{"formula": "In5N2PAs2", "sg": "No. 44", "case": "neutral missing In atom (next to 3 N), 30-atom supercell, elemental reference states", "xc": "DFT (PBEsol)", "defect formation energy [eV]": 3.9}
{"formula": "FeNi6Ge", "sg": "P4/mmm", "case": "neutral Ni vacancy (next to 2 Fe, 2 Ge and 8 Ni), 32-atom cell, from the pure elements", "xc": "DFT (PBEsol)", "defect formation energy [eV]": 1.6}